DFT results

crystal  symmetry  theory  result
In₅Sb₃SnTe  P1, #1  HSE06 with spin-orbit coupling  offset of the lowest direct bandgap above the fundamental bandgap (HSE06 hybrid functional with spin–orbit interaction) 0.00 eV; spin–orbit lowering of the HSE06 gap E_g 0.22 eV
CN₂Ti₈  C2/m, #12  DFT-r2SCAN  formation energy with respect to competing phases 40 meV per atom; cohesive energy 5.94 eV/atom; DOS at E_F 0.39 per eV per atom